Within ωB97X-D3(BJ), gaseous RuF5⁻ (quintet, anion of: ruthenium pentafluoride) (remark: a ground state's spin is unsure) is found to have a shortest Ru–F bond length (central atom to ligand) of 1.881 Å, a longest Ru–F distance from the central atom to a ligand of 2.002 Å, a smallest F–Ru–F bond angle of 89 deg and a largest ∠F–Ru–F of 164 deg.